Simulation summary

PBEsol gives LiAg$_{3}$TiSeS$_{3}$ (R3m, no. 160) a hole mass (harmonic mean over directions) of 0.611 m_e, a shear modulus (Hill average) of 14.63 GPa, a Young's modulus (Hill average) of 38.91 GPa, a highest zone-centre vibration of the computed cell of 363.6 cm⁻¹, a Poisson's ratio (Hill average) of 0.330 and a longitudinal speed of sound in a polycrystal of 3.570 km/s.
r2SCAN gives Ta2W2Ru (I4/mmm) a phonon-limited resistivity at 300 K of 30.8 μΩ cm.
TM predicts that Ti2PtPd (Cmmm) has a density of states within about 0.2 eV of the Fermi level of 1.108 states/eV per atom and a mean Fermi velocity of 3.618 10⁵ m/s.
PBEsol predicts that In$_{4}$NAs$_{3}$ (Cm, no. 8) has an energy of formation of -0.04 eV/atom.
LDA (VWN) gives LaN (P63/mmc) (on the lattice of YN) a density of states within about 0.2 eV of the Fermi level of 0.274 states/eV per atom and a mean Fermi velocity of 3.751 10⁵ m/s.
r2SCAN predicts that ZrAuCu (P$\bar{6}$m2, no. 187) has a resistivity from phonons at 300 K (in the basal plane) of 35.98 μΩ cm, a resistivity from phonons at 300 K (along c) of 25.12 μΩ cm, an electron-phonon coupling constant λ of 0.601 and an electrons' mean free path at 300 K of 4.400 nm.
PBEsol predicts that Hf$_{3}$TaC$_{2}$N$_{2}$ (P4/mmm, no. 123) (using the Hf$_{3}$ZrC$_{2}$N$_{2}$ cell parameters) has a density of states within about 0.2 eV of the Fermi level of 0.299 states/eV per atom.
PBEsol gives K$_{3}$AgC$_{4}$N$_{4}$ (R3c, no. 161) a volume of 20.2 Å³/atom.
LDA gives MgYAuGa (F-43m) an energy of formation of -0.71 eV/atom.
r2SCAN predicts that Zr$_{2}$CO (R$\bar{3}$m, no. 166) (at a pressure of 4 GPa) has a computed band gap of 0.00 eV.
LDA gives YGaO$_{2}$Se (P4mm, no. 99) a volume of 15.9 Å³/atom.
r2SCAN gives KNaLiSb (R3m, no. 160) a volume of 33.1 Å³/atom.